Calculated properties

YZn₃P₃ (P6₃/mmc) by HSE06 → E_form -0.75 eV/atom